Calculated properties

hafnium telluride HfTe in P6̄m2, #187 by DFT-LDA → calculated E_gap 0.0 eV
Zr-Co-Pd compound Zr₄CoPd in P4/mcc, #124 by HSE12 → calculated E_gap 0.0 eV
La2Ni2GeP in Amm2 by vdW-DF → calculated E_gap 0.0 eV
NbReS₂Te₂ (1 1 0) in Imm2, #44, 15.3 Å thick layer by r²SCAN → calculated E_gap 0.0 eV
SrLaAgSe3 in P21/m, (100) surface, 22.9 Å film by HSE → calculated E_gap 1.9 eV
Zr₆NO₂ (0 0 1) in Pnnm, #58, 14.6 Å thick layer by GGA-PBEsol → calculated E_gap 0.0 eV
calcium gold antimonide Ca₆AuSb₂ in P6̄2m, #189, (101̄0) face, 14.2 Å thick layer by GGA-PBEsol → calculated E_gap 0.0 eV
Ba₂N₂At in C2/c, #15 by HSE → calculated E_gap 0.0 eV
Ga2AlBAs4 in R3m by HSE → calculated E_gap 0.8 eV
YPdBC, (100) thin film, slab thickness of about 9 Å, indexed in the ordered cell, Pd atoms nearest the surface replaced with Pt by GGA-PBEsol → calculated E_gap 0.0 eV
scandium copper selenide Sc₂CuSe in Cmcm, #63, (1 1 0) face, 10.8 Å thick layer by r²SCAN+SOC → calculated E_gap 0.0 eV
Hf2Ti3Ge4 in P21/c, (010) surface, 6.8 Å film by r²SCAN → calculated E_gap 0.0 eV